Calculated properties

Ta [Im-3m], randomly placed Ga atoms on Ta sites, 12.0 per 100 lattice sites by GGA-PBEsol -> typical Ga–Ga NN distance 3.22 Å, typical nearest-neighbor distance from Ga to Ta 2.77 Å, typical Ta–Ta NN distance 2.78 Å